With Meep, on r²SCAN with the gap of HSE06, we obtain for chalcopyrite CuGaTe2 [I-42d] (gap: HSE06, wavelength: 600, pitch: 270, height: 300) an efficiency of a flat lens's zone at 600 nm of 15.3 %.